DFT results

- RbAuI4O12 (C2), neutral Au on the I site (site 1 of 2), 36-atom simulation cell: MS-B86bl total magnetization of the cell 1.999 Bohr magnetons, maximum atom-resolved spin moment 0.719 Bohr magnetons
- TiMnTe4 (P-3m1), Bi on the Ti site, 1/4 substitution: HSE06 hybrid DFT total magnetization of the cell 12.3 Bohr magnetons, maximum atom-resolved spin moment 4.074 Bohr magnetons
- Hg2Zn5S6Te (R3m), neutral Hg vacancy (site 1 of 2), 42-atom cell: r²SCAN+D3(BJ) (remark: doubtful) total magnetization of the cell 0.493 Bohr magnetons, maximum atom-resolved spin moment 0.070 Bohr magnetons
- YNbO4 (P2/c), Zr substituting for Nb, 1 in 4: DFT (PBEsol) total magnetization of the cell 0.945 Bohr magnetons, maximum atom-resolved spin moment 0.182 Bohr magnetons
- BeSe (P4/nmm), Sb substituting for Se, 1 in 16: DFT-LDA (remark: doubtful) total magnetization of the cell 0.343 Bohr magnetons, maximum atom-resolved spin moment 0.060 Bohr magnetons
- CaP2N4 (Cc), Mo on the P site (site 2 of 2), 1/8 substitution: N12 total magnetization of the cell 1 Bohr magnetons
- Sr2CuO2Br (R-3m), Te on the Br site, 1/4 substitution: DFT (PBEsol) total magnetization of the cell 1 Bohr magnetons, maximum atom-resolved spin moment 0.243 Bohr magnetons
- Sr4RuGaO8 (Cmmm), neutral Sr self-interstitial, 28-atom simulation cell: r²SCAN+D3(BJ)-ATM (remark: not the ground state) total magnetization of the cell 4 Bohr magnetons, maximum atom-resolved spin moment 1.198 Bohr magnetons
- Ca2GeO4 (Fddd), Ga on the Ge site, 1/6 substitution: AM05 total magnetization of the cell 0.999 Bohr magnetons, maximum atom-resolved spin moment 0.165 Bohr magnetons
- LiTaCoAl (F-43m), neutral Li on the Ta site, 32-atom simulation cell: r²SCAN+rVV10 total magnetization of the cell 3.995 Bohr magnetons, maximum atom-resolved spin moment 0.474 Bohr magnetons
- RbCaH2F (P4/mmm), Sb on the Ca site, 1/6 substitution: TM total magnetization of the cell 1 Bohr magnetons, maximum atom-resolved spin moment 0.241 Bohr magnetons
- SrTa2O6 (Pnma), Br on the O site (site 2 of 4), 1/24 substitution: optB88-vdW (remark: doubtful: the moment doesn't fit the electron count, so bands are partly filled on this k-mesh) total magnetization of the cell 0.748 Bohr magnetons, maximum atom-resolved spin moment 0.217 Bohr magnetons
- GeO (Pca21), Br substituting for O, 1 in 16: TASK total magnetization of the cell 1 Bohr magnetons, maximum atom-resolved spin moment 0.285 Bohr magnetons
- double perovskite NaMgLaTeO6, Nb on the Te site, 1/4 substitution: SCAN total magnetization of the cell 1 Bohr magnetons, maximum atom-resolved spin moment 0.174 Bohr magnetons
- Li2BaSiSSe3 (Cm), Cl on the S site, 1/8 substitution: r2SCAN meta-GGA total magnetization of the cell 1 Bohr magnetons, maximum atom-resolved spin moment 0.312 Bohr magnetons
- Sc2SiO5 (I41/amd), neutral Si vacancy, 32-atom cell: DFT (PBEsol) total magnetization of the cell 3.999 Bohr magnetons, maximum atom-resolved spin moment 0.616 Bohr magnetons
- La2Sn2O7 pyrochlore, Na on the Sn site, 1/8 substitution: r2SCAN meta-GGA total magnetization of the cell 3 Bohr magnetons, maximum atom-resolved spin moment 0.366 Bohr magnetons
- W3MoS6Se2 (P-6m2), neutral W vacancy (next to 3 S and 3 Se), 36-atom simulation cell: HSE06 hybrid DFT (remark: doubtful) total magnetization of the cell 0.500 Bohr magnetons, maximum atom-resolved spin moment 0.133 Bohr magnetons
- In3Ga3P2As4 (P3m1), neutral Ga vacancy (site 2 of 3), 48-atom simulation cell: r2SCAN meta-GGA (remark: doubtful) total magnetization of the cell 0.107 Bohr magnetons, maximum atom-resolved spin moment 0.013 Bohr magnetons
- ordered In0.5Ga0.5Se (P-6m2), Pb on the Ga site (next to 1 In and 3 Se), 1/12 substitution: GAM (remark: doubtful) total magnetization of the cell 0.334 Bohr magnetons, maximum atom-resolved spin moment 0.045 Bohr magnetons
- Rb3OI (P6_3/mmc), neutral Rb vacancy, 30-atom simulation cell: DFT (PBEsol) total magnetization of the cell 1 Bohr magnetons, maximum atom-resolved spin moment 0.239 Bohr magnetons
- CsSiP2O7F (P2_1), Ge on the P site (site 2 of 2), 1/8 substitution: r2SCAN meta-GGA total magnetization of the cell 1 Bohr magnetons, maximum atom-resolved spin moment 0.622 Bohr magnetons
- BaTeI (C2/m), Se on the I site, 1/10 substitution: DFT (PBEsol) (remark: doubtful) total magnetization of the cell 0.442 Bohr magnetons, maximum atom-resolved spin moment 0.031 Bohr magnetons
- MgZn3S2Te2 (P3m1), Al substituting for Mg (next to 3 S and 1 Te), 1 in 6: DFT (PBEsol) (remark: doubtful) total magnetization of the cell 0.193 Bohr magnetons, maximum atom-resolved spin moment 0.029 Bohr magnetons
- CsF2 (I4/mmm), neutral F vacancy (5-fold site), 30-atom simulation cell: DFT-LDA total magnetization of the cell 1 Bohr magnetons, maximum atom-resolved spin moment 0.529 Bohr magnetons
- HfO2 (P42/nmc), Co substituting for Hf, 6.25% Co: r2SCAN meta-GGA total magnetization of the cell 5 Bohr magnetons, maximum atom-resolved spin moment 3.150 Bohr magnetons
- ordered Si0.5Ge0.5 (P6_3mc), neutral Ge vacancy (site 1 of 3), 36-atom simulation cell: TM (remark: doubtful: the moment doesn't fit the electron count, so bands are partly filled on this k-mesh) total magnetization of the cell 1.071 Bohr magnetons, maximum atom-resolved spin moment 0.185 Bohr magnetons
- Ba6Ni5O15 (R32), Ge substituting for Ni (site 3 of 3), 1 in 5: DFT (PBEsol) total magnetization of the cell 2 Bohr magnetons, maximum atom-resolved spin moment 1.511 Bohr magnetons
- NaLiMnS2 (P1), neutral Li on the Na site, 30-atom simulation cell: PBEsol+U total magnetization of the cell 0.000 Bohr magnetons, maximum atom-resolved spin moment 4.476 Bohr magnetons
- hexagonal Mg3BN3, W on the Mg site (3-fold site), 1/24 substitution: DFT (PBEsol) (remark: doubtful: the moment doesn't fit the electron count, so bands are partly filled on this k-mesh) total magnetization of the cell 1.019 Bohr magnetons, maximum atom-resolved spin moment 0.479 Bohr magnetons
- inverse spinel NiGa2O4 (Imma), F on the O site (next to 3 Ga and 1 Ni), 1/16 substitution: r²SCAN+rVV10 (remark: not the ground state; doubtful: the moment doesn't fit the electron count, so bands are partly filled on this k-mesh) total magnetization of the cell 7.625 Bohr magnetons, maximum atom-resolved spin moment 1.646 Bohr magnetons
- InGaZnO4 (R3m), Li substituting for In, 1 in 4: r²SCAN+D4 total magnetization of the cell 2 Bohr magnetons, maximum atom-resolved spin moment 0.542 Bohr magnetons